According to r²SCAN, orthorhombic Li2CuVSe2S2 (space group Cmm2, orthorhombic) has a calculated density of 2.93 g/cm^3, an energy above the convex hull of competing phases of 18 meV atom⁻¹ and a cohesive energy E_c of 3.85 eV atom⁻¹. At the r²SCAN+rVV10 level, rhombohedral Na9CoGe6O18 (space group R3, rhombohedral) (spin-restricted) shows a calculated density of 3.95 g/cm^3 and a cohesive energy E_c of 4.53 eV atom⁻¹. At the r²SCAN+rVV10 level, Sr3Se8 (space group P21/c) shows a calculated density of 5.02 g/cm^3, an energy above the convex hull of competing phases of 94 meV atom⁻¹ and a cohesive energy E_c of 3.70 eV atom⁻¹. At the r²SCAN level, tetragonal TaCo4Ga3 (space group I4/mmm, tetragonal) shows a calculated density of 10.56 g/cm^3, an energy above the convex hull of competing phases of 15 meV atom⁻¹, a cohesive energy E_c of 4.69 eV atom⁻¹ and an electronic density of states at the Fermi level N(E_F) of 0.27 per eV per atom. According to r²SCAN, orthorhombic CaGa2O4 (space group Cmcm, orthorhombic) has a calculated density of 5.56 g/cm^3, an energy above the convex hull of competing phases of 48 meV atom⁻¹ and a cohesive energy E_c of 5.11 eV atom⁻¹. According to r²SCAN+rVV10, orthorhombic KGaSb4 (space group Pnma, orthorhombic) has a calculated density of 5.08 g/cm^3, an energy above the convex hull of competing phases of -27 meV atom⁻¹ and a cohesive energy E_c of 2.83 eV atom⁻¹. According to r²SCAN, YAgO2 (space group P63/mmc) has a calculated density of 5.76 g/cm^3, an energy above the convex hull of competing phases of -6 meV atom⁻¹ and a cohesive energy E_c of 5.65 eV atom⁻¹. At the GGA-PBEsol level, tetragonal Pd2AgHg (space group I4/mmm, tetragonal) shows a calculated density of 13.36 g/cm^3, an energy above the convex hull of competing phases of -12 meV atom⁻¹ and an electronic density of states at the Fermi level N(E_F) of 0.24 per eV per atom. According to r²SCAN, orthorhombic Ti2Nb3Cd5 (space group Amm2, orthorhombic) has a calculated density of 8.01 g/cm^3, an energy above the convex hull of competing phases of 38 meV atom⁻¹, a cohesive energy E_c of 3.39 eV atom⁻¹ and an electronic density of states at the Fermi level N(E_F) of 0.70 per eV per atom. According to r²SCAN, triclinic BaTi6O13 (space group P-1, triclinic) has a calculated density of 4.56 g/cm^3, an energy above the convex hull of competing phases of 1 meV atom⁻¹ and a cohesive energy E_c of 6.72 eV atom⁻¹. According to r²SCAN, rhombohedral Pt2Sn5 (space group R-3m, rhombohedral) has a calculated density of 9.80 g/cm^3, an energy above the convex hull of competing phases of 66 meV atom⁻¹, a cohesive energy E_c of 4.23 eV atom⁻¹ and an electronic density of states at the Fermi level N(E_F) of 0.36 per eV per atom. According to r²SCAN, trigonal Mg2TiNi2 (space group P-3m1, trigonal) has a calculated density of 4.42 g/cm^3, an energy above the convex hull of competing phases of 151 meV atom⁻¹, a cohesive energy E_c of 3.61 eV atom⁻¹ and an electronic density of states at the Fermi level N(E_F) of 0.79 per eV per atom.